DFT results

DFT-r2SCAN run on In3PtCa (I4mm) finished: resistivity times mean free path along worst axis = 12.7 ×10⁻¹⁶ Ω m²
DFT-r2SCAN run on Pt4TaZr (C2/m) finished: resistivity times mean free path along worst axis = 23.1 ×10⁻¹⁶ Ω m²
DFT-r2SCAN run on Sr2MgPt7P3 (I-4m2) finished: resistivity times mean free path along worst axis = 105 ×10⁻¹⁶ Ω m²
DFT-r2SCAN run on SrPt2AlSi (P4/nmm) finished: resistivity times mean free path along worst axis = 20.3 ×10⁻¹⁶ Ω m²
DFT-r2SCAN run on Zn3RhLa2 (Pmm2) finished: resistivity times mean free path along worst axis = 18.3 ×10⁻¹⁶ Ω m²
DFT-r2SCAN run on TaNb (Cmmm) finished: resistivity times mean free path along worst axis = 4.49 ×10⁻¹⁶ Ω m²
r2SCAN+rVV10 run on InNiTe2 (I-42d) finished: resistivity times mean free path along worst axis = 32.1 ×10⁻¹⁶ Ω m², spin polarisation of current = 0.0 %
DFT-r2SCAN run on La5Si2Bi (I4/mcm) finished: resistivity times mean free path along worst axis = 39.8 ×10⁻¹⁶ Ω m², spin polarisation of current = 22 %
DFT-r2SCAN run on AlRh5Mg2B2 (P4/mbm) finished: resistivity times mean free path along worst axis = 26.8 ×10⁻¹⁶ Ω m²
DFT-r2SCAN run on Ga4Sc (Imma) finished: resistivity times mean free path along worst axis = 21.7 ×10⁻¹⁶ Ω m²
DFT-r2SCAN run on NiHoGe3 (Cmmm) finished: resistivity times mean free path along worst axis = 51.8 ×10⁻¹⁶ Ω m²
DFT-r2SCAN run on CoNi2Se4 (Imma) finished: resistivity times mean free path along worst axis = 22.1 ×10⁻¹⁶ Ω m²
DFT-r2SCAN run on InNi2MnN (P4/mmm) finished: resistivity times mean free path along worst axis = 16.9 ×10⁻¹⁶ Ω m²
DFT-r2SCAN run on AlFe2B2 (Cmmm) finished: resistivity times mean free path along worst axis = 45.7 ×10⁻¹⁶ Ω m², spin polarisation of current = 98 %
DFT-r2SCAN run on Ni4TiS4 (I-42m) finished: resistivity times mean free path along worst axis = 30.2 ×10⁻¹⁶ Ω m²
DFT-r2SCAN run on Cu2Pd7Mn3 (Fmmm) finished: resistivity times mean free path along worst axis = 17.9 ×10⁻¹⁶ Ω m²
DFT-r2SCAN run on Ga5Ag3La2 (Ibam) finished: resistivity times mean free path along worst axis = 23.0 ×10⁻¹⁶ Ω m²
DFT-r2SCAN run on Pd5La2Si3 (Cmc21) finished: resistivity times mean free path along worst axis = 39.8 ×10⁻¹⁶ Ω m²
DFT-r2SCAN run on NaPd3H2 (Cmmm) finished: resistivity times mean free path along worst axis = 25.0 ×10⁻¹⁶ Ω m²
DFT-r2SCAN run on La3IrAu (Pnma) finished: resistivity times mean free path along worst axis = 37.2 ×10⁻¹⁶ Ω m²
DFT-r2SCAN run on Ta3Ti2Si4 (P21/c) finished: resistivity times mean free path along worst axis = 24.1 ×10⁻¹⁶ Ω m²
DFT-r2SCAN run on Sn3AgY3 (C2/m) finished: resistivity times mean free path along worst axis = 53.6 ×10⁻¹⁶ Ω m²
DFT-r2SCAN run on Y5NS5 (C2/m) finished: resistivity times mean free path along worst axis = 28.8 ×10⁻¹⁶ Ω m²
DFT-r2SCAN run on RuCo3La8 (Cm) finished: resistivity times mean free path along worst axis = 45.5 ×10⁻¹⁶ Ω m²